Computed values

Crystal	Symmetry	Method	Screening wave vector [Å⁻¹]
AsMg2N3	Cmc21	a fit to the RPA's screening (on r²SCAN's bands)	1.35
AsS2	P21	a fit to the RPA's screening (on r²SCAN's bands)	1.24
BiLiS2	R-3m	a fit to the RPA's screening (on r²SCAN's bands)	1.22
Al2S8Zn5	C2	a fit to the RPA's screening (on r²SCAN's bands)	1.27